When ZrC [P6₃/mmc, #194] is calculated with DFT (PBEsol), the theoretical density is 5.718 g/cc, the mean nearest-neighbour distance is 2.223 Å, the a is 3.850 Å, the cell length c is 4.671 Å and the avg. NN distance at the Zr site (4 neighbors) is 2.251 Å. Measurements on ZrC (cubic, Fm-3m) find a density of 6.73 g/cm³ (293 K).